| compound | case | method | remark | result |
|---|---|---|---|---|
| transition state for inward diffusion of O at RhAl(110) with mixed Al/Rh termination | most weakly bound O adatom at a coverage of 5.3 atoms/nm² (4 per cell), the rest remaining adsorbed, between its most stable surface site and its most stable subsurface site within 2.15 Å of the surface | rev-vdW-DF2 | - | greatest distance moved by a host atom under the combined influence of the cell's O atoms 0.87 Å; energy cost of the host-lattice distortion caused by all O atoms in the cell together 1.78 eV |
| subsurface interstitial O under the Ir(111) surface | the most weakly bound atom of an adsorbed layer of 5.2 O atoms/nm² (3 per cell), with the others left on the surface, most stable site up to 2.15 Å deep | rev-vdW-DF2 | - | greatest distance moved by a host atom under the combined influence of the cell's O atoms 0.55 Å; energy cost of the host-lattice distortion caused by all O atoms in the cell together 2.44 eV |
| atomic F on the Al/Sc-terminated Al3Sc(111) surface | the most weakly bound atom of an adsorbed layer of 10.3 F atoms/nm² (9 per cell), with the others left on the surface, most stable site | rev-vdW-DF2 | metastable, as a structure with a displaced host atom lies lower | greatest distance moved by a host atom under the combined influence of the cell's F atoms 0.40 Å; energy cost of the host-lattice distortion caused by all F atoms in the cell together 1.62 eV |
| transition state for diffusion of F into the Si-terminated C54-TiSi2(111) surface | axes a < b < c, 1.5 F atoms/nm², between its most stable site up to 2.15 Å deep and that 2.15 to 4.3 Å deep | rev-vdW-DF2 | the clean surface is partly reconstructed | max. host atom displacement 0.68 Å; strain energy in the host matrix 2.11 eV |
| transition state for B penetration into the Rh(111) surface | 1.8 B/nm², most stable subsurface site at depth ≤ 2.15 Å ↔ most stable site at depth 2.15–4.3 Å | rev-vdW-DF2 | - | max. host atom displacement 0.30 Å; strain energy in the host matrix 1.81 eV |
| interstitial N in the Ru(0001) subsurface | N coverage 10.5 atoms/nm² (6 per cell), most weakly bound atom at its most stable subsurface site within 2.15 Å of the surface, the rest staying adsorbed | rev-vdW-DF2 | - | greatest distance moved by a host atom under the combined influence of the cell's N atoms 0.77 Å; energy cost of the host-lattice distortion caused by all N atoms in the cell together 2.92 eV |
| transition state for diffusion of B into the stepped Mo(321) surface | between the most favorable on-surface site and the most favorable site in the first 2.15 Å below the surface, 1.8 B atoms/nm² | rev-vdW-DF2 | - | max. host atom displacement 0.73 Å; strain energy in the host matrix 2.69 eV |
| atomic F on the Al-terminated θ-CuAl2(001) surface | the most weakly bound atom of an adsorbed layer of 5.5 F atoms/nm² (4 per cell), with the others left on the surface, most stable site | rev-vdW-DF2 | - | greatest distance moved by a host atom under the combined influence of the cell's F atoms 0.64 Å; energy cost of the host-lattice distortion caused by all F atoms in the cell together 0.97 eV |
| transition state for inward diffusion of N at NiSi(111) with mixed Ni/Si termination | axes b < a < c, the most weakly bound atom of an adsorbed layer of 5.2 N atoms/nm² (4 per cell), with the others left on the surface, between its most stable site up to 2.15 Å deep and that 2.15 to 4.3 Å deep | rev-vdW-DF2 | the layer reconstructs the surface, and other reconstructions may be lower | greatest distance moved by a host atom under the combined influence of the cell's N atoms 1.62 Å; energy cost of the host-lattice distortion caused by all N atoms in the cell together 3.43 eV |
| transition state for inward diffusion of N at IrAl(110) with mixed Al/Ir termination | between the most favorable on-surface site and the most favorable site in the first 2.15 Å below the surface, 2.0 N atoms/nm² | rev-vdW-DF2 | - | max. host atom displacement 0.77 Å; strain energy in the host matrix 1.33 eV |
| transition state for inward diffusion of B at CoSi(100) with mixed Co/Si termination | 1.3 B/nm², most stable subsurface site at depth ≤ 2.15 Å ↔ most stable site at depth 2.15–4.3 Å | rev-vdW-DF2 | the saddle leads to a state with a displaced host atom | max. host atom displacement 0.68 Å; strain energy in the host matrix 2.08 eV |
| atomic H on the Ru/Si-terminated CsCl-type RuSi(110) surface | weakest-bound of 7 H_ads per cell (9.6 nm⁻²), lowest-energy site, the rest coadsorbed | rev-vdW-DF2 | - | greatest distance moved by a host atom under the combined influence of the cell's H atoms 0.16 Å; energy cost of the host-lattice distortion caused by all H atoms in the cell together 0.22 eV |
| subsurface interstitial H under the Si-terminated TaSi2(10-12) surface | 1.0 H atoms/nm², most stable site 2.15 to 4.3 Å deep | rev-vdW-DF2 | - | max. host atom displacement 0.27 Å; strain energy in the host matrix 0.25 eV |
| transition state for H penetration into the Nb(110) surface | between the most favorable on-surface site and the most favorable site in the first 2.15 Å below the surface, 1.6 H atoms/nm² | rev-vdW-DF2 | - | max. host atom displacement 0.29 Å; strain energy in the host matrix 0.22 eV |
| atomic chlorine on Cu(110) | 1.8 chlorine atoms per square nanometre, energetically most favourable site | rev-vdW-DF2 | - | max. host atom displacement 0.14 Å; strain energy in the host matrix 0.07 eV |
| N at a subsurface interstitial site of Al-terminated Al3Ta(110) | 1.4 N nm⁻², minimum-energy site for 2.15 Å ≤ depth ≤ 4.3 Å | rev-vdW-DF2 | - | max. host atom displacement 0.15 Å; strain energy in the host matrix 0.33 eV |
| saddle point for O migration into the Al-terminated (100) surface of RuAl | 1.4 O/nm², most stable subsurface site at depth ≤ 2.15 Å ↔ most stable site at depth 2.15–4.3 Å | rev-vdW-DF2 | - | max. host atom displacement 0.34 Å; strain energy in the host matrix 1.75 eV |
| F/CoSi2(111) (Si-terminated surface) | 2.0 fluorine atoms per square nanometre, energetically most favourable site | rev-vdW-DF2 | - | max. host atom displacement 0.07 Å; strain energy in the host matrix 0.09 eV |
| atomic hydrogen on Pd(100) | 1.6 hydrogen atoms per square nanometre, energetically most favourable site | rev-vdW-DF2 | - | max. host atom displacement 0.05 Å; strain energy in the host matrix 0.01 eV |
| interstitial S in the subsurface of Si-terminated tetragonal MoSi2(112) | 1.2 S nm⁻², minimum-energy site for 2.15 Å ≤ depth ≤ 4.3 Å | rev-vdW-DF2 | metastable, as a structure with a displaced host atom lies over 1 eV lower | max. host atom displacement 1.06 Å; strain energy in the host matrix 4.51 eV |